Task: estimate the transition-state theory on optB88-vdW//r2SCAN+rVV10 result for bis(ethylbenzene)molybdenum adsorbed on a full inhibitor layer of (dimethylamino)trimethylsilane (bound by SiMe3(NMe2) + H* → SiC3H9* + C2H7N; 2.7 per nm²), less one molecule per cell, on amorphous Al2O3 with 7.2×10¹⁴ OH/cm² (1.11 nm² periodic slab model) (remark: not checked against measurements; crowded by its periodic images; one patch of a glass that a learned potential made; the slab has a lower form; with estimated vibrations).
Answer: Arrhenius activation energy of molecular desorption at 250 °C 1.18 eV, log10 of the first-order rate constant for molecular desorption in s⁻¹ at 150 °C 4.4, log10 of the first-order rate constant for molecular desorption in s⁻¹ at 250 °C 7.1 and log10 of the first-order rate constant for molecular desorption in s⁻¹ at 350 °C 8.9

Q: What does r2SCAN+rVV10 give for a surface O atom (bonded to 2 Zr, and to Hf of the adsorbate; 0.7 Å below the adsorbate-free surface's top heavy atom) beside the adsorbed product of the step O-H* + HfCl4 → O-HfCl3* + HCl on hydroxylated m-ZrO2(001) at a bridging OH coverage of 7.5 nm⁻² (0.93 nm⁻² coverage) (remark: the product may have lower forms)?
A: The O-Zr bond length (min) is 2.10 Å, the distance from O to its farthest bonded Zr neighbor is 2.18 Å and the O–Hf(ads) bond length is 2.09 Å.

Task: estimate the rev-vdW-DF2 result for CH3CC* → CH2CC* + H* on the Si-terminated CoSi2(111) surface (remark: not checked against measurements).
Answer: ΔrE for separately adsorbed species 0.46 eV

Task: estimate the r²SCAN result for an O atom (bonded to 2 In and 2 Ga at 1.97 to 2.22 Å) in non-crystalline In-Ga oxide of metal composition In:Ga = 1:5 (quenched structure 2, no defects) (remark: such values missed their lab check; a learned potential made the glass).
Answer: electric quadrupole coupling constant C_Q of the O-17 nucleus 1.77 MHz and EFG tensor asymmetry 0.78